Calculated properties

We ran BEEF-vdW on Nb$_{5}$Ti$_{2}$ [R$\bar{3}$m] and found that its atomic volume is 18 Å³ per atom. When WMoTa$_{10}$ [C2/m] (+0.75% biaxial strain in the (001) plane) is calculated with HSE06, the atomic volume is 18 Å³ per atom. When monoclinic SSeSn<sub>2</sub>Te<sub>2</sub> [Pm] is calculated with r2SCAN+rVV10, the atomic volume is 29 Å³ per atom. We ran LDA on zinc blende SiGe [F$\bar{4}$3m] (at 4.5 GPa) and found that its atomic volume is 20 Å³ per atom.